At the DFT-PBEsol level, ordered Cs0.5Rb0.5LiMgO2 [No. 8] shows an E_f of -1.94 eV atom⁻¹.